Ag_3 on H-terminated Si(100)-(2×1), one H per dimer atom, lowest-energy structure found, unreacted with the surface / r2SCAN+rVV10 (remark: this method missed its lab check; the flat form isn't level) / −E<sub>form</sub> per atom of the adsorbed cluster, relative to isolated adatoms (positive = stable): 0.45 eV / detachment energy of one atom to an isolated adatom: 0.55 eV / E/atom above the bulk metal: 1.52 eV / cohesive energy per atom of the adsorbed cluster, including its bonding to the surface, vs. free atoms (positive = bound): 1.65 eV
a 5-atom Ti cluster on bare TiN(111), ending in Ti, lowest form found, unreacted with the surface / RPBE (remark: the same calculation in r2SCAN+rVV10 missed its lab check; the program warned about an electronic state; the slab's magnetism may be an artefact) / −E<sub>form</sub> per atom of the adsorbed cluster, relative to isolated adatoms (positive = stable): 0.37 eV / detachment energy of one atom to an isolated adatom: 0.51 eV